Computed values

compound  symmetry  system  theory  remark  result
B19 PdTi  -  -  PBEsol  -  N(E) within ~0.4 eV of EF 1.180 states/eV per atom
PdGeTe  P213  -  r2SCAN  -  N(E) within ~0.4 eV of EF 0.297 states/eV per atom
orthorhombic PtSi  Pnma  Mg substituting for Si, 1 in 16  MS0  -  N(E) within ~0.4 eV of EF 0.221 states/eV per atom
Cu3SbTe4  Pmn21  bismuth substitutional on antimony (Bi_Sb), 1-in-4 replacement  r2SCAN  -  N(E) within ~0.4 eV of EF 0.427 states/eV per atom
Cr6AlP  Pm-3  neutral Al vacancy, 32-atom cell  HSE06  -  N(E) within ~0.4 eV of EF 0.507 states/eV per atom
NbHfN2  P-6m2  neutral vacant nitrogen site (Va_N) (next to 3 Hf and 3 Nb), 48 atoms/cell  r2SCAN  -  N(E) within ~0.4 eV of EF 0.300 states/eV per atom
AgCo4Ir3  P2/m  iron substitutional on cobalt (Fe_Co) (site 1 of 3), 1-in-16 replacement  PBEsol  -  N(E) within ~0.4 eV of EF 1.222 states/eV per atom; degree of spin polarisation around EF -29.49 %; total magnetization of the cell 31.84 μB; maximum atom-resolved spin moment 2.851 μB
RuCu2O5  C2/m  neutral Cu-on-Ru antisite, 32-atom cell  r2SCAN  -  N(E) within ~0.4 eV of EF 0.550 states/eV per atom
RuMn4W  F-43m  hafnium substitutional on tungsten (Hf_W), 1-in-4 replacement  PBEsol  doubtful: the average over energy may be far from the value at the Fermi level itself, and can even change the other way  N(E) within ~0.4 eV of EF 1.170 states/eV per atom
Ga4CaSr  F-43m  sodium substitutional on strontium (Na_Sr), doped with 12.5% sodium  HSE06  doubtful: the k-mesh, or the interpolation on it, may be too coarse  N(E) within ~0.4 eV of EF 0.464 states/eV per atom
CuAl2O4  Fd-3m  Na substituting for Cu, 1 in 4  r2SCAN  -  N(E) within ~0.4 eV of EF 0.271 states/eV per atom; degree of spin polarisation around EF -85.42 %; total magnetization of the cell 4 μB; maximum atom-resolved spin moment 0.823 μB
Mo2WTa2Si3  C2/c  neutral tungsten-on-tantalum antisite defect (W_Ta), 32 atoms/cell  HSEsol  -  N(E) within ~0.4 eV of EF 0.366 states/eV per atom
W4SrO12  Im-3m  neutral vacant tungsten site (Va_W), 34 atoms/cell  OFR2  -  N(E) within ~0.4 eV of EF 0.350 states/eV per atom
Zn2PdTi  F-43m  -  PBEsol  -  N(E) within ~0.4 eV of EF 0.479 states/eV per atom
IrSc6Te2  P31m  phosphorus substitutional on tellurium (P_Te), 1-in-12 replacement  PBEsol  -  N(E) within ~0.4 eV of EF 0.998 states/eV per atom
IrCo3Si2  Pmc21  neutral Si-on-Co antisite (next to 4 Co, 4 Ir and 5 Si), 24-atom cell  PBEsol  -  N(E) within ~0.4 eV of EF 0.709 states/eV per atom; degree of spin polarisation around EF -14.98 %; total magnetization of the cell 3.884 μB; maximum atom-resolved spin moment 0.963 μB